Calculated properties

rev-vdW-DF2 run on Sn2GaSb in I-42d, Pb(Ga) center, substituted fraction x = 1/8 finished: density of states within about 0.4 eV of the Fermi level = 0.190 states/eV per atom
DFT (LDA) run on L21 SnNi2Zr (110), 4.4-Å-thick slab finished: density of states within about 0.2 eV of the Fermi level = 0.940 states/eV per atom
PET-OMat-S (machine-learned potential) run on Sc4Sr3O9 in R3, La(Sc) center (site 2 of 4), substituted fraction x = 1/8 finished: substitution energy = 0.80 eV
r²SCAN+D3(BJ)-ATM run on Sc2O (101) in I4_1/amd, 11.9-Å-thick slab finished: work function = 3.12 eV
PBEsol+DMFT run on AuV2S4 (110) in Imm2, 9.2-Å-thick slab finished: largest lasting moment of a d shell in the paramagnet = 0.407 μB, largest instantaneous moment of a d shell = 1.820 μB, mass enhancement of the quasiparticles = 1.428
DFT-PBEsol run on AuAg3 in I4/mmm, neutral Ag vacancy (site 1 of 2), 32-atom cell finished: density of states within about 0.4 eV of the Fermi level = 0.270 states/eV per atom
HSE12s run on Nb4Ta2CN5 in C2/m, V(Nb) (q = 0) center (next to 6 N), periodic cell with 36 atoms finished: density of states within about 0.4 eV of the Fermi level = 0.222 states/eV per atom
r²SCAN+SOC run on CuIr2Sc4Mg in R-3m, V(Cu) (q = 0) center, 32-atom cell, chemical potentials of the pure elements (remark: doubtful: it includes the strain energy of another functional's geometry) finished: defect formation energy = 0.42 eV
DFT-r2SCAN run on Sr2PdIn2Sn4 in I4/mmm, La substituting for Sr, 1 in 8 finished: density of states within about 0.4 eV of the Fermi level = 0.466 states/eV per atom
DFT-PBEsol run on NiCoRu2 in P-6m2 finished: lowest optical phonon at the zone centre (negative if imaginary) = 118.5 cm⁻¹
DFT-HSE06 run on AlWNbTi in F-43m (remark: doubtful: it includes the strain energy of another functional's geometry) finished: energy of formation = -0.24 eV/atom
r²SCAN+SOC run on MgAu5Bi in P4/mmm, Li substituting for Au (12-fold site), 1 in 20 finished: density of states within about 0.4 eV of the Fermi level = 0.340 states/eV per atom